At the derived from perturbation theory for the dielectric response (r2SCAN) level, BiSeCl [C2/m] shows a partial birefringence nγ − nβ of 0.185.
According to derived from perturbation theory for the dielectric response (r2SCAN), IrICl2 [C2/m] has a partial birefringence nγ − nβ of 0.133.
According to derived from perturbation theory for the dielectric response (r2SCAN), NbS2ICl [P-1] has a partial birefringence nγ − nβ of 0.214.
At the derived from perturbation theory for the dielectric response (r2SCAN) level, LuSeF [Pmmn] shows a partial birefringence nγ − nβ of 0.266.